{"compound": "YSc6Se8", "space_group": "I4/mmm", "system": "Se-site I (6-fold site), 1 in 16", "method": "r2SCAN", "lattice constant a [Å]": 7.803, "lattice constant c [Å]": 11.05, "mean distance from the doped site to its 6 nearest neighbours [Å]": 3.005, "change in volume per atom [%]": 2.820}